First-principles data

Q: What does r²SCAN+rVV10 give for a shorted FeCAP made of (111)-oriented Pca21 ZrO2 and Ru(0001) electrodes (6 cation planes thick, hcp Ru strained to fit the film, abrupt single-domain model, polarization counted from cubic fluorite, with 1 O added for each outermost cation at its top interface, polarized away from the top interface, planes counted from the interface that the polarization points away from) (remark: not checked against measurements)?
A: The average Bader charge of the cations in cation plane 1 is 2.67 e, the average Bader charge of the cations in cation plane 2 is 2.68 e, the average Bader charge of the cations in cation plane 3 is 2.68 e, the average Bader charge of the cations in cation plane 4 is 2.68 e, the average Bader charge of the cations in cation plane 5 is 2.68 e and the average Bader charge of the cations in cation plane 6 is 2.54 e.